Relaxed structures from a DFT study of these cases:
- atomic H on the Si/Ti-terminated TiSi(210) surface; axes b < c < a, 1.0 H atoms/nm²
- subsurface interstitial H under the Si/Ti-terminated TiSi(210) surface; axes b < c < a, 1.0 H atoms/nm²
- inward diffusion of H at the Si/Ti-terminated TiSi(210) surface; axes b < c < a, 1.0 H atoms/nm²
- outward diffusion of H at the Si/Ti-terminated TiSi(210) surface; axes b < c < a, 1.0 H atoms/nm²
- the transition state for diffusion of H into the Si/Ti-terminated TiSi(210) surface; axes b < c < a, 1.0 H atoms/nm²

They can include metastable forms, forms that only their symmetry keeps from distorting, and reference structures, such as a clean host or a free molecule. Many lattices were held, and may come from another functional. Learned potentials proposed many of the starting structures, and made any amorphous part.

A slab (1 H, 40 Si and 40 Ti atoms), relaxed in rev-vdW-DF2 with the first 24 atoms held, with forces of up to 0.13 eV/Å left:
81
Lattice="10.9641 0 0 -4.5495 8.8918 0 0 0 24" pbc="T T F"
Si 2.249 3.132 5.5
Si 7.063 4.437 5.5
Si -0.026 7.578 5.5
Si 4.788 8.883 5.5
Ti 0.701 1.08 5.642
Ti 4.493 4.382 5.642
Ti -1.574 5.526 5.642
Ti 2.218 8.828 5.642
Ti 3.853 1.25 6.136
Ti 8.75 2.393 6.136
Ti 1.578 5.696 6.136
Ti 6.475 6.839 6.136
Si 6.18 2.338 6.278
Si 0.03 3.644 6.278
Si 3.905 6.785 6.278
Si -2.245 8.089 6.278
Si -0.157 1.901 7.926
Si 4.657 3.206 7.926
Si -2.432 6.347 7.926
Si 2.382 7.652 7.926
Ti 2.087 3.151 8.068
Ti 6.984 4.295 8.068
Ti -0.188 7.597 8.068
Ti 4.709 8.741 8.068
Ti 1.442 0.03 8.575
Ti 6.35 1.151 8.574
Ti -0.832 4.475 8.574
Ti 4.075 5.597 8.576
Si 3.769 1.113 8.695
Si 8.591 2.405 8.694
Si 1.495 5.558 8.696
Si 6.315 6.852 8.699
Si 8.409 0.675 10.364
Si 2.261 1.978 10.367
Si 6.133 5.122 10.369
Si -0.014 6.425 10.366
Ti -0.314 1.919 10.495
Ti 4.583 3.067 10.499
Ti -2.59 6.366 10.494
Ti 2.311 7.51 10.492
Ti 7.751 3.24 10.959
Ti 1.683 4.39 10.974
Ti 5.473 7.684 10.974
Ti -0.595 8.836 10.968
Si 6.197 1.195 11.143
Si -0.886 4.325 11.14
Si 3.923 5.638 11.147
Si -3.163 8.768 11.141
Si -0.144 0.763 12.759
Si 3.737 3.879 12.771
Si -2.422 5.212 12.752
Si 1.467 8.323 12.752
Ti 8.238 0.698 12.955
Ti 2.188 1.816 12.959
Ti 5.954 5.143 12.977
Ti -0.09 6.265 12.957
Ti 5.334 1.998 13.444
Ti -0.734 3.155 13.436
Ti 3.058 6.448 13.438
Ti -3.017 7.598 13.436
Si 7.647 3.132 13.513
Si 1.537 4.352 13.541
Si 5.359 7.592 13.549
Si -0.74 8.789 13.537
Ti -0.197 0.644 15.269
Ti 3.606 3.954 15.309
Ti -2.475 5.079 15.258
Ti 1.321 8.375 15.259
Si 1.319 2.734 15.439
Si 6.244 3.881 15.388
Si -0.963 7.178 15.435
Si 3.924 8.371 15.44
Ti 2.945 0.825 15.68
Ti 7.878 1.905 15.678
Ti 0.663 5.271 15.684
Ti 5.573 6.323 15.684
Si 5.258 1.827 16.114
Si -0.926 3.188 16.103
Si 2.912 6.337 16.091
Si -3.213 7.628 16.103
H 4.937 4.71 16.425

A slab (1 H, 40 Si and 40 Ti atoms), relaxed in rev-vdW-DF2 with the first 24 atoms held:
81
Lattice="10.9641 0 0 -4.5495 8.8918 0 0 0 24" pbc="T T F"
Si 2.249 3.132 5.5
Si 7.063 4.437 5.5
Si -0.026 7.578 5.5
Si 4.788 8.883 5.5
Ti 0.701 1.08 5.642
Ti 4.493 4.382 5.642
Ti -1.574 5.526 5.642
Ti 2.218 8.828 5.642
Ti 3.853 1.25 6.136
Ti 8.75 2.393 6.136
Ti 1.578 5.696 6.136
Ti 6.475 6.839 6.136
Si 6.18 2.338 6.278
Si 0.03 3.644 6.278
Si 3.905 6.785 6.278
Si -2.245 8.089 6.278
Si -0.157 1.901 7.926
Si 4.657 3.206 7.926
Si -2.432 6.347 7.926
Si 2.382 7.652 7.926
Ti 2.087 3.151 8.068
Ti 6.984 4.295 8.068
Ti -0.188 7.597 8.068
Ti 4.709 8.741 8.068
Ti 1.443 0.03 8.577
Ti 6.349 1.153 8.578
Ti -0.833 4.475 8.575
Ti 4.075 5.597 8.573
Si 3.77 1.112 8.698
Si 8.592 2.406 8.699
Si 1.495 5.558 8.697
Si 6.316 6.853 8.698
Si 8.407 0.678 10.365
Si 2.263 1.977 10.37
Si 6.132 5.122 10.36
Si -0.014 6.424 10.367
Ti -0.312 1.917 10.495
Ti 4.585 3.067 10.493
Ti -2.59 6.366 10.493
Ti 2.31 7.511 10.492
Ti 7.747 3.239 10.973
Ti 1.683 4.388 10.973
Ti 5.472 7.687 10.972
Ti -0.595 8.835 10.977
Si -0.886 4.322 11.139
Si 3.922 5.639 11.142
Si -3.163 8.77 11.146
Si 6.195 1.198 11.152
Si 1.472 8.322 12.748
Si -0.144 0.771 12.762
Si 3.748 3.873 12.759
Si -2.415 5.212 12.752
Ti 5.965 5.162 12.947
Ti 8.239 0.709 12.955
Ti 2.194 1.813 12.965
Ti -0.081 6.259 12.959
Ti -0.734 3.156 13.436
Ti 3.059 6.444 13.437
Ti -3.015 7.598 13.444
Ti 5.346 1.988 13.464
Si 7.643 3.143 13.537
Si 1.545 4.336 13.545
Si 5.357 7.599 13.541
Si -0.733 8.781 13.551
Ti 1.324 8.309 15.246
Ti -0.202 0.627 15.272
Ti 3.603 3.905 15.274
Si 6.178 3.951 15.346
Ti -2.476 5.074 15.258
Si -0.964 7.155 15.443
Si 3.908 8.368 15.429
Si 1.318 2.715 15.451
Ti 2.941 0.797 15.71
Ti 7.841 1.909 15.714
Ti 0.676 5.26 15.69
Ti 5.597 6.359 15.69
Si 5.215 1.834 16.119
Si -0.932 3.169 16.106
Si 2.975 6.272 16.1
Si -3.204 7.624 16.112
H 6.472 1.89 17.135

A slab (1 H, 40 Si and 40 Ti atoms), relaxed in rev-vdW-DF2 with the first 24 atoms held:
81
Lattice="10.9641 0 0 -4.5495 8.8918 0 0 0 24" pbc="T T F"
Si 2.249 3.132 5.5
Si 7.063 4.437 5.5
Si -0.026 7.578 5.5
Si 4.788 8.883 5.5
Ti 0.701 1.08 5.642
Ti 4.493 4.382 5.642
Ti -1.574 5.526 5.642
Ti 2.218 8.828 5.642
Ti 3.853 1.25 6.136
Ti 8.75 2.393 6.136
Ti 1.578 5.696 6.136
Ti 6.475 6.839 6.136
Si 6.18 2.338 6.278
Si 0.03 3.644 6.278
Si 3.905 6.785 6.278
Si -2.245 8.089 6.278
Si -0.157 1.901 7.926
Si 4.657 3.206 7.926
Si -2.432 6.347 7.926
Si 2.382 7.652 7.926
Ti 2.087 3.151 8.068
Ti 6.984 4.295 8.068
Ti -0.188 7.597 8.068
Ti 4.709 8.741 8.068
Ti 1.442 0.028 8.576
Ti 6.352 1.151 8.567
Ti -0.831 4.475 8.577
Ti 4.075 5.598 8.576
Si 3.769 1.112 8.697
Si 8.592 2.407 8.697
Si 1.495 5.559 8.695
Si 6.315 6.852 8.699
Si 8.409 0.678 10.366
Si 2.26 1.976 10.369
Si 6.133 5.123 10.367
Si -0.012 6.424 10.368
Ti -0.314 1.921 10.497
Ti 4.579 3.07 10.49
Ti -2.589 6.365 10.496
Ti 2.31 7.511 10.494
Ti 7.754 3.246 10.971
Ti 1.684 4.39 10.969
Ti 5.47 7.685 10.975
Ti -0.594 8.834 10.973
Si 6.196 1.213 11.128
Si -0.885 4.326 11.143
Si 3.921 5.641 11.149
Si -3.164 8.765 11.143
Si 1.467 8.365 12.725
Si -0.143 0.762 12.758
Si 3.756 3.872 12.754
Si -2.408 5.216 12.763
Ti 8.238 0.714 12.96
Ti 2.201 1.797 12.962
Ti 5.968 5.159 12.963
Ti -0.059 6.262 12.974
Ti 5.336 1.996 13.44
Ti -0.741 3.149 13.436
Ti -3.019 7.597 13.443
Si 7.633 3.154 13.543
Si 1.551 4.276 13.526
Ti 3.038 6.435 13.455
Si 5.349 7.594 13.544
Si -0.732 8.77 13.553
H 1.253 6.585 14.381
Ti -0.21 0.636 15.267
Ti 3.605 3.908 15.264
Ti -2.471 5.081 15.271
Ti 1.325 8.34 15.255
Si 6.195 3.915 15.438
Si 3.909 8.354 15.443
Si 1.319 2.717 15.456
Si -0.982 7.18 15.506
Ti 2.956 0.821 15.698
Ti 7.881 1.904 15.685
Ti 0.712 5.279 15.663
Ti 5.607 6.348 15.685
Si 5.258 1.828 16.104
Si -0.921 3.19 16.101
Si -3.214 7.643 16.124
Si 3.019 6.26 16.175

A slab (1 H, 40 Si and 40 Ti atoms), relaxed in rev-vdW-DF2 with the first 24 atoms held:
81
Lattice="10.9641 0 0 -4.5495 8.8918 0 0 0 24" pbc="T T F"
Si 2.249 3.132 5.5
Si 7.063 4.437 5.5
Si -0.026 7.578 5.5
Si 4.788 8.883 5.5
Ti 0.701 1.08 5.642
Ti 4.493 4.382 5.642
Ti -1.574 5.526 5.642
Ti 2.218 8.828 5.642
Ti 3.853 1.25 6.136
Ti 8.75 2.393 6.136
Ti 1.578 5.696 6.136
Ti 6.475 6.839 6.136
Si 6.18 2.338 6.278
Si 0.03 3.644 6.278
Si 3.905 6.785 6.278
Si -2.245 8.089 6.278
Si -0.157 1.901 7.926
Si 4.657 3.206 7.926
Si -2.432 6.347 7.926
Si 2.382 7.652 7.926
Ti 2.087 3.151 8.068
Ti 6.984 4.295 8.068
Ti -0.188 7.597 8.068
Ti 4.709 8.741 8.068
Ti 1.443 0.029 8.577
Ti 6.35 1.151 8.575
Ti -0.832 4.474 8.576
Ti 4.077 5.597 8.574
Si 3.768 1.115 8.69
Si 8.591 2.406 8.7
Si 1.496 5.557 8.696
Si 6.316 6.852 8.698
Si 8.411 0.675 10.369
Si 2.264 1.977 10.367
Si 6.135 5.121 10.367
Si -0.012 6.42 10.367
Ti -0.312 1.918 10.496
Ti 4.586 3.065 10.492
Ti -2.588 6.365 10.495
Ti 2.309 7.511 10.496
Ti 7.748 3.237 10.978
Ti 1.683 4.386 10.972
Ti 5.476 7.684 10.973
Ti -0.587 8.835 10.953
Si 6.2 1.194 11.146
Si -0.886 4.319 11.141
Si 3.923 5.64 11.144
Si -3.161 8.769 11.141
Si -0.139 0.766 12.759
Si 3.751 3.876 12.757
Si -2.412 5.208 12.757
Si 1.476 8.321 12.759
Ti 8.242 0.713 12.966
Ti 2.197 1.814 12.961
Ti 5.966 5.161 12.962
Ti -0.074 6.254 12.959
Ti 5.336 1.998 13.45
Ti -0.732 3.152 13.439
Ti 3.062 6.442 13.445
Ti -3.029 7.585 13.435
Si 7.64 3.147 13.545
Si 1.548 4.336 13.544
Si 5.354 7.601 13.544
Si -0.769 8.746 13.486
H 4.785 0.966 14.995
Ti -0.192 0.635 15.266
Ti 3.608 3.923 15.272
Ti -2.465 5.082 15.266
Ti 1.341 8.35 15.274
Si 1.332 2.722 15.445
Si 6.197 3.93 15.406
Si -0.946 7.17 15.444
Si 3.925 8.368 15.443
Ti 2.981 0.825 15.673
Ti 7.898 1.914 15.698
Ti 0.693 5.27 15.69
Ti 5.615 6.361 15.689
Si -0.908 3.191 16.109
Si 2.989 6.282 16.113
Si -3.185 7.642 16.107
Si 5.293 1.908 16.315

A slab (1 H, 40 Si and 40 Ti atoms), relaxed in rev-vdW-DF2 with the first 24 atoms held:
81
Lattice="10.9641 0 0 -4.5495 8.8918 0 0 0 24" pbc="T T F"
Si 2.249 3.132 5.5
Si 7.063 4.437 5.5
Si -0.026 7.578 5.5
Si 4.788 8.883 5.5
Ti 0.701 1.08 5.642
Ti 4.493 4.382 5.642
Ti -1.574 5.526 5.642
Ti 2.218 8.828 5.642
Ti 3.853 1.25 6.136
Ti 8.75 2.393 6.136
Ti 1.578 5.696 6.136
Ti 6.475 6.839 6.136
Si 6.18 2.338 6.278
Si 0.03 3.644 6.278
Si 3.905 6.785 6.278
Si -2.245 8.089 6.278
Si -0.157 1.901 7.926
Si 4.657 3.206 7.926
Si -2.432 6.347 7.926
Si 2.382 7.652 7.926
Ti 2.087 3.151 8.068
Ti 6.984 4.295 8.068
Ti -0.188 7.597 8.068
Ti 4.709 8.741 8.068
Ti 1.442 0.03 8.577
Ti 6.35 1.15 8.574
Ti -0.833 4.476 8.572
Ti 4.075 5.597 8.575
Si 3.77 1.111 8.697
Si 8.591 2.405 8.695
Si 1.493 5.559 8.698
Si 6.316 6.853 8.698
Si 8.407 0.674 10.366
Si 2.262 1.98 10.366
Si 6.133 5.123 10.366
Si -0.012 6.428 10.374
Ti -0.315 1.918 10.493
Ti 4.585 3.066 10.495
Ti -2.587 6.373 10.495
Ti 2.308 7.512 10.497
Ti 7.745 3.23 10.966
Ti 1.681 4.389 10.973
Ti 5.474 7.689 10.974
Ti -0.595 8.838 10.976
Si 6.195 1.192 11.145
Si -0.884 4.318 11.129
Si 3.922 5.643 11.145
Si -3.163 8.776 11.143
Si -2.449 5.17 12.705
Si -0.146 0.779 12.756
Si 3.746 3.882 12.757
Si 1.47 8.325 12.762
Ti 8.239 0.715 12.967
Ti 2.193 1.82 12.959
Ti 5.96 5.164 12.968
Ti -0.095 6.263 12.975
Ti 5.334 2.002 13.441
Ti -0.74 3.166 13.431
Ti 3.064 6.447 13.445
Ti -3.014 7.6 13.431
Si 7.629 3.146 13.543
Si 1.544 4.347 13.546
Si 5.359 7.607 13.545
Si -0.728 8.796 13.559
H -1.701 6.417 14.099
Ti -0.199 0.65 15.265
Ti 3.618 3.922 15.269
Ti -2.454 5.116 15.259
Ti 1.332 8.367 15.277
Si 1.33 2.735 15.444
Si 6.206 3.932 15.439
Si 3.922 8.37 15.441
Ti 2.967 0.839 15.691
Ti 7.891 1.916 15.687
Ti 0.699 5.277 15.697
Ti 5.615 6.364 15.69
Si -0.895 7.218 15.708
Si 5.264 1.85 16.11
Si -0.91 3.199 16.1
Si 2.996 6.283 16.113
Si -3.198 7.665 16.125

A slab (1 H, 40 Si and 40 Ti atoms), relaxed in rev-vdW-DF2 with the first 24 atoms held:
81
Lattice="10.9641 0 0 -4.5495 8.8918 0 0 0 24" pbc="T T F"
Si 2.249 3.132 5.5
Si 7.063 4.437 5.5
Si -0.026 7.578 5.5
Si 4.788 8.883 5.5
Ti 0.701 1.08 5.642
Ti 4.493 4.382 5.642
Ti -1.574 5.526 5.642
Ti 2.218 8.828 5.642
Ti 3.853 1.25 6.136
Ti 8.75 2.393 6.136
Ti 1.578 5.696 6.136
Ti 6.475 6.839 6.136
Si 6.18 2.338 6.278
Si 0.03 3.644 6.278
Si 3.905 6.785 6.278
Si -2.245 8.089 6.278
Si -0.157 1.901 7.926
Si 4.657 3.206 7.926
Si -2.432 6.347 7.926
Si 2.382 7.652 7.926
Ti 2.087 3.151 8.068
Ti 6.984 4.295 8.068
Ti -0.188 7.597 8.068
Ti 4.709 8.741 8.068
Ti 1.441 0.03 8.576
Ti 6.352 1.151 8.575
Ti -0.832 4.476 8.58
Ti 4.076 5.596 8.573
Si 3.77 1.111 8.696
Si 8.592 2.406 8.697
Si 1.494 5.559 8.698
Si 6.314 6.853 8.696
Si 8.409 0.677 10.367
Si 2.263 1.979 10.367
Si 6.134 5.124 10.363
Si -0.011 6.425 10.376
Ti -0.314 1.923 10.496
Ti 4.59 3.064 10.489
Ti -2.587 6.375 10.481
Ti 2.31 7.512 10.497
Ti 7.749 3.239 10.969
Ti 1.684 4.387 10.971
Ti 5.475 7.688 10.973
Ti -0.592 8.837 10.976
Si 6.2 1.192 11.146
Si 3.923 5.641 11.142
Si -3.161 8.771 11.142
Si -0.887 4.327 11.15
Si -2.467 5.232 12.716
Si -0.14 0.772 12.759
Si 3.768 3.869 12.751
Si 1.473 8.32 12.762
Ti 8.242 0.716 12.963
Ti 2.201 1.813 12.958
Ti 5.956 5.162 12.963
Ti -0.096 6.252 12.984
Ti 5.347 1.995 13.445
Ti -0.726 3.168 13.448
Ti 3.068 6.443 13.441
Ti -3.007 7.605 13.441
Si 7.646 3.161 13.542
Si 1.591 4.326 13.536
Si 5.361 7.604 13.544
Si -0.727 8.784 13.554
H -0.699 4.922 14.373
Ti -2.435 5.092 15.247
Ti -0.198 0.642 15.269
Ti 3.623 3.917 15.266
Ti 1.338 8.365 15.273
Si 1.322 2.736 15.436
Si 6.21 3.928 15.439
Si 3.92 8.368 15.443
Si -0.944 7.222 15.52
Ti 2.961 0.846 15.692
Ti 7.892 1.916 15.689
Ti 0.667 5.277 15.663
Ti 5.605 6.362 15.689
Si 5.267 1.844 16.111
Si 2.979 6.28 16.104
Si -3.196 7.646 16.11
Si -0.903 3.157 16.176

A slab (1 H, 40 Si and 40 Ti atoms), relaxed in rev-vdW-DF2 with the first 24 atoms held:
81
Lattice="10.9641 0 0 -4.5495 8.8918 0 0 0 24" pbc="T T F"
Si 2.249 3.132 5.5
Si 7.063 4.437 5.5
Si -0.026 7.578 5.5
Si 4.788 8.883 5.5
Ti 0.701 1.08 5.642
Ti 4.493 4.382 5.642
Ti -1.574 5.526 5.642
Ti 2.218 8.828 5.642
Ti 3.853 1.25 6.136
Ti 8.75 2.393 6.136
Ti 1.578 5.696 6.136
Ti 6.475 6.839 6.136
Si 6.18 2.338 6.278
Si 0.03 3.644 6.278
Si 3.905 6.785 6.278
Si -2.245 8.089 6.278
Si -0.157 1.901 7.926
Si 4.657 3.206 7.926
Si -2.432 6.347 7.926
Si 2.382 7.652 7.926
Ti 2.087 3.151 8.068
Ti 6.984 4.295 8.068
Ti -0.188 7.597 8.068
Ti 4.709 8.741 8.068
Ti 6.357 1.15 8.547
Ti 1.442 0.029 8.577
Ti -0.834 4.475 8.581
Ti 4.077 5.596 8.577
Si 3.766 1.112 8.694
Si 8.593 2.411 8.702
Si 1.494 5.556 8.695
Si 6.316 6.852 8.701
Si 8.417 0.669 10.364
Si 2.26 1.979 10.368
Si 6.137 5.12 10.372
Si -0.012 6.423 10.368
Ti -0.314 1.925 10.499
Ti 4.579 3.07 10.493
Ti -2.59 6.37 10.499
Ti 2.314 7.509 10.497
Si 6.132 1.138 11.049
Ti 7.742 3.231 10.997
Ti 1.685 4.39 10.973
Ti 5.478 7.685 10.981
Ti -0.618 8.822 10.976
Si -0.887 4.326 11.148
Si 3.927 5.642 11.148
Si -3.169 8.774 11.145
H 7.04 2.056 12.376
Si -0.136 0.778 12.765
Si 3.759 3.882 12.763
Si -2.402 5.24 12.769
Si 1.481 8.323 12.76
Ti 8.248 0.736 12.976
Ti 2.199 1.824 12.962
Ti 5.976 5.167 12.975
Ti -0.071 6.273 12.965
Ti 5.364 2.008 13.425
Ti -0.719 3.166 13.443
Ti 3.075 6.454 13.446
Ti -3.005 7.617 13.449
Si 1.556 4.354 13.546
Si -0.722 8.8 13.549
Si 7.68 3.224 13.639
Si 5.371 7.608 13.552
Ti -0.186 0.654 15.274
Ti 3.623 3.931 15.272
Ti -2.455 5.126 15.295
Ti 1.349 8.377 15.27
Si 1.334 2.746 15.448
Si 6.207 3.944 15.495
Si -0.934 7.2 15.459
Si 3.933 8.38 15.453
Ti 2.969 0.848 15.689
Ti 7.894 1.917 15.721
Ti 0.696 5.291 15.69
Ti 5.623 6.377 15.699
Si 5.268 1.849 16.106
Si -0.908 3.21 16.116
Si 2.995 6.296 16.116
Si -3.18 7.662 16.122

A slab (1 H, 40 Si and 40 Ti atoms), relaxed in rev-vdW-DF2 with the first 24 atoms held:
81
Lattice="10.9641 0 0 -4.5495 8.8918 0 0 0 24" pbc="T T F"
Si 2.249 3.132 5.5
Si 7.063 4.437 5.5
Si -0.026 7.578 5.5
Si 4.788 8.883 5.5
Ti 0.701 1.08 5.642
Ti 4.493 4.382 5.642
Ti -1.574 5.526 5.642
Ti 2.218 8.828 5.642
Ti 3.853 1.25 6.136
Ti 8.75 2.393 6.136
Ti 1.578 5.696 6.136
Ti 6.475 6.839 6.136
Si 6.18 2.338 6.278
Si 0.03 3.644 6.278
Si 3.905 6.785 6.278
Si -2.245 8.089 6.278
Si -0.157 1.901 7.926
Si 4.657 3.206 7.926
Si -2.432 6.347 7.926
Si 2.382 7.652 7.926
Ti 2.087 3.151 8.068
Ti 6.984 4.295 8.068
Ti -0.188 7.597 8.068
Ti 4.709 8.741 8.068
Ti 1.443 0.029 8.579
Ti 6.352 1.149 8.575
Ti -0.834 4.474 8.579
Ti 4.06 5.6 8.564
Si 3.77 1.111 8.697
Si 8.592 2.406 8.7
Si 1.489 5.557 8.696
Si 6.313 6.862 8.688
Si 6.061 5.115 10.293
Si 8.415 0.672 10.368
Si 2.262 1.975 10.369
Si -0.011 6.425 10.368
Ti -0.31 1.915 10.497
Ti 4.579 3.055 10.498
Ti -2.598 6.348 10.517
Ti 2.31 7.516 10.494
Ti 7.746 3.248 10.974
Ti 1.687 4.386 10.973
Ti 5.48 7.681 10.974
Ti -0.582 8.836 10.977
Si 6.205 1.198 11.146
Si -0.87 4.317 11.148
Si 3.91 5.646 11.149
Si -3.152 8.763 11.147
H 7.383 5.022 11.554
Si -0.126 0.77 12.762
Si 3.769 3.88 12.763
Si 1.496 8.336 12.765
Si -2.306 5.244 12.865
Ti 8.256 0.719 12.965
Ti 2.21 1.815 12.962
Ti 5.995 5.165 12.952
Ti -0.029 6.277 12.961
Ti 5.353 2.002 13.447
Ti -0.722 3.154 13.446
Ti 3.076 6.447 13.449
Si 1.563 4.338 13.549
Ti -2.998 7.613 13.454
Si 5.374 7.602 13.549
Si -0.712 8.787 13.55
Si 7.652 3.156 13.562
Ti -0.179 0.639 15.272
Ti 3.628 3.917 15.27
Ti -2.465 5.081 15.316
Ti 1.352 8.36 15.275
Si 3.937 8.369 15.449
Si 1.344 2.73 15.453
Si 6.206 3.923 15.464
Si -0.933 7.177 15.466
Ti 2.973 0.827 15.693
Ti 7.899 1.913 15.698
Ti 0.705 5.275 15.695
Ti 5.624 6.361 15.695
Si 5.273 1.835 16.116
Si -0.897 3.187 16.119
Si 3.002 6.283 16.118
Si -3.178 7.642 16.123

A slab (1 H, 40 Si and 40 Ti atoms), relaxed in rev-vdW-DF2 with the first 24 atoms held:
81
Lattice="10.9641 0 0 -4.5495 8.8918 0 0 0 24" pbc="T T F"
Si 2.249 3.132 5.5
Si 7.063 4.437 5.5
Si -0.026 7.578 5.5
Si 4.788 8.883 5.5
Ti 0.701 1.08 5.642
Ti 4.493 4.382 5.642
Ti -1.574 5.526 5.642
Ti 2.218 8.828 5.642
Ti 3.853 1.25 6.136
Ti 8.75 2.393 6.136
Ti 1.578 5.696 6.136
Ti 6.475 6.839 6.136
Si 6.18 2.338 6.278
Si 0.03 3.644 6.278
Si 3.905 6.785 6.278
Si -2.245 8.089 6.278
Si -0.157 1.901 7.926
Si 4.657 3.206 7.926
Si -2.432 6.347 7.926
Si 2.382 7.652 7.926
Ti 2.087 3.151 8.068
Ti 6.984 4.295 8.068
Ti -0.188 7.597 8.068
Ti 4.709 8.741 8.068
Ti 1.449 0.035 8.578
Ti 6.356 1.153 8.573
Ti -0.835 4.474 8.58
Ti 4.077 5.597 8.572
Si 3.774 1.113 8.697
Si 8.592 2.408 8.707
Si 1.493 5.557 8.696
Si 6.318 6.867 8.686
Si 6.131 5.156 10.33
Si 8.421 0.668 10.363
Si 2.27 1.977 10.369
Si -0.015 6.419 10.366
Ti -0.308 1.913 10.498
Ti 4.617 3.057 10.519
Ti -2.59 6.361 10.497
Ti 2.317 7.494 10.495
Ti 7.716 3.227 10.999
Ti 1.674 4.386 10.974
Ti 5.479 7.681 10.975
Ti -0.595 8.831 10.975
Si 6.209 1.122 11.12
Si -0.898 4.316 11.144
Si 3.927 5.628 11.143
Si -3.16 8.767 11.144
H 5.903 3.348 11.991
Si -0.137 0.759 12.761
Si 3.697 3.891 12.762
Si -2.419 5.207 12.763
Si 1.479 8.306 12.763
Ti 5.967 5.124 12.944
Ti 8.24 0.71 12.958
Ti 2.2 1.812 12.959
Ti -0.085 6.259 12.959
Ti 5.361 2.016 13.408
Ti -0.718 3.147 13.442
Ti 3.07 6.437 13.448
Ti -3.001 7.598 13.442
Si 5.369 7.587 13.543
Si -0.719 8.789 13.545
Si 7.692 3.137 13.596
Si 1.53 4.344 13.554
Ti -0.182 0.629 15.269
Ti 3.624 3.911 15.261
Ti -2.457 5.081 15.273
Ti 1.35 8.352 15.268
Si 1.334 2.724 15.449
Si 6.208 3.916 15.446
Si -0.939 7.171 15.448
Si 3.933 8.357 15.445
Ti 2.969 0.825 15.689
Ti 7.896 1.895 15.722
Ti 0.691 5.271 15.704
Ti 5.623 6.352 15.69
Si 5.268 1.831 16.095
Si -0.904 3.185 16.119
Si 2.996 6.275 16.116
Si -3.178 7.632 16.113

A slab (1 H, 40 Si and 40 Ti atoms), relaxed in rev-vdW-DF2 with the first 24 atoms held:
81
Lattice="10.9641 0 0 -4.5495 8.8918 0 0 0 24" pbc="T T F"
Si 2.249 3.132 5.5
Si 7.063 4.437 5.5
Si -0.026 7.578 5.5
Si 4.788 8.883 5.5
Ti 0.701 1.08 5.642
Ti 4.493 4.382 5.642
Ti -1.574 5.526 5.642
Ti 2.218 8.828 5.642
Ti 3.853 1.25 6.136
Ti 8.75 2.393 6.136
Ti 1.578 5.696 6.136
Ti 6.475 6.839 6.136
Si 6.18 2.338 6.278
Si 0.03 3.644 6.278
Si 3.905 6.785 6.278
Si -2.245 8.089 6.278
Si -0.157 1.901 7.926
Si 4.657 3.206 7.926
Si -2.432 6.347 7.926
Si 2.382 7.652 7.926
Ti 2.087 3.151 8.068
Ti 6.984 4.295 8.068
Ti -0.188 7.597 8.068
Ti 4.709 8.741 8.068
Ti 1.443 0.03 8.575
Ti 6.352 1.151 8.574
Ti -0.832 4.476 8.576
Ti 4.077 5.598 8.574
Si 3.771 1.113 8.697
Si 8.592 2.407 8.697
Si 1.496 5.558 8.696
Si 6.317 6.854 8.699
Si 8.412 0.677 10.367
Si 2.265 1.981 10.368
Si 6.137 5.124 10.366
Si -0.01 6.426 10.369
Ti -0.312 1.924 10.495
Ti 4.588 3.067 10.493
Ti -2.587 6.369 10.496
Ti 2.313 7.513 10.494
Ti 7.754 3.243 10.969
Ti 1.687 4.391 10.971
Ti 5.48 7.687 10.976
Ti -0.589 8.838 10.975
Si 6.202 1.196 11.142
Si -0.882 4.328 11.142
Si 3.926 5.643 11.143
Si -3.156 8.774 11.141
Si -0.135 0.767 12.754
Si 3.756 3.885 12.756
Si -2.411 5.218 12.758
Si 1.476 8.327 12.758
Ti 8.246 0.715 12.963
Ti 2.2 1.826 12.96
Ti 5.975 5.168 12.964
Ti -0.079 6.267 12.965
Ti 5.345 1.999 13.437
Ti -0.725 3.152 13.431
Ti 3.068 6.447 13.439
Ti -3.006 7.604 13.436
Si 7.644 3.158 13.534
Si 1.549 4.348 13.541
Si -0.729 8.794 13.547
Si 5.364 7.603 13.551
Ti -0.221 0.665 15.262
Ti 3.618 3.925 15.264
Ti -2.487 5.092 15.271
Ti 1.344 8.365 15.27
Si 1.331 2.739 15.444
Si 6.19 3.908 15.403
Si 3.924 8.375 15.441
Si -0.935 7.18 15.453
Ti 2.996 0.861 15.693
Ti 7.903 1.925 15.685
Ti 0.705 5.286 15.69
Ti 5.66 6.373 15.705
Si 5.284 1.842 16.112
Si -0.911 3.22 16.103
Si 3.008 6.289 16.109
Si -3.174 7.779 16.063
H 7.383 6.109 16.549
